Compound; Space group; System; Method; Remark; Result
NaNO2; Imm2; F_{O} center, sublattice concentration 1/16; PBEsol; -; energy of substitution -0.09 eV
SiGe; P1; neutral V_{Ge} center (site 1 of 6), 24-atom host supercell, Si-rich regime; PBE+rVV10L; doubtful: it includes the strain energy of another functional's geometry; defect formation enthalpy ΔHf 2.80 eV
Hf2P3I3; Pm; nanosheet, 1L; PBE; doubtful; work function Φ 4.18 eV
C40 VSi2; P6222; (0001) surface, 10.6 Å film; PBEsol; -; "average nearest-neighbor distance 2.467 Å; film thickness (nucleus to nucleus) 8.537 Å; minimum atomic pair distance r_min 2.424 Å"